{"compound": "Cu₂HgSnSe₂S₂", "space_group": "C2", "system": "electron carriers", "method": "HSE06 + SOC", "Seebeck coefficient at 600 K and a carrier concentration of 1e+18 cm⁻³ [uV/K]": -272, "Seebeck coefficient at 600 K and a carrier concentration of 1e+19 cm⁻³ [uV/K]": -120}
{"compound": "Sr₄PtO₆", "space_group": "R3̄c", "system": "T = 600 K", "method": "DFT (r2SCAN)", "ω at 50% κ_ph accumulation (100 nm grains) [1/cm]": 71, "ω at 90% κ_ph accumulation (100 nm grains) [1/cm]": 188}